Simulation summary

formula  symmetry  functional  incompressibility [GPa]
Hg2In3Li3S5Se3  P1  HSE06  41